First-principles data

According to DFT-r2SCAN, the (211) surface plane of Ca4As2Se (space group I-42d) has a surface energy of 0.79 J/m2.